{"formula": "GaB3P4", "sg": "P-43m, #215", "xc": "DFT (LDA)", "remark": "doubtful: it includes the strain energy of another functional's geometry", "mixing enthalpy with respect to F-43m GaP and F-43m BP [meV atom⁻¹]": 204.5}